First-principles data

Q: What does r²SCAN+rVV10 give for Cu$_2$NiWS$_5$ [P3]?
A: The density is 5.71 g/cm³ and the states at Fermi level is 0.34 per eV per atom.

Task: estimate the r²SCANh result for K$_2$NaCr$_3$H$_{12}$ [C2/c].
Answer: formation energy -0.19 eV/atom

Task: estimate the r²SCAN+rVV10 result for Ag2CoGe2Te5 [Pmma].
Answer: density 6.94 g/cm³, energy above competing phases 168 meV/atom, cohesive energy 3.14 eV/atom and states at Fermi level 0.21 per eV per atom

Task: estimate the DFT (r2SCAN) result for Sr$_5$P$_2$O$_2$ [Pnma].
Answer: volume 26.0 Å³/atom

Task: estimate the DFT (r2SCAN) result for a (101) slab of Ta$_2$Fe$_6$C [I4/mmm].
Answer: work function 3.91 eV

Task: estimate the r²SCAN+U result for Co$_3$AuO$_6$ [P-1].
Answer: volume 9.9 Å³/atom

Task: estimate the DD-r²SCANH with spin-orbit coupling result for Pb$_2$OI$_2$ [C2/m].
Answer: excess of the least direct gap over the band gap by DD-r2SCANH 0.06 eV

Q: What does hybrid DFT (HSE06) give for CuCr$_3$TeS$_4$ [Pna2$_1$]?
A: The calculated least direct gap is 0.44 eV.